Simulation summary

crystal  case  theory  remark  isotropic ⁶⁹Ga hyperfine coupling a [MHz]  axial ⁶⁹Ga hyperfine coupling b (A∥ = a + 2b) [MHz]
gallium(III) nitride  pair made of a substitutional S impurity at the N site and a Ga vacancy (SN–VGa), charge 0, spin 1, about C1 symmetry, nucleus: Ga with 4 N at 1.93 to 1.96 Å, 1.93 Å from the atom with the most spin, the lower in isotropic coupling's size of 2 such  hybrid DFT (HSE06)  the isotropic part lacks core polarization  -50.1  0.67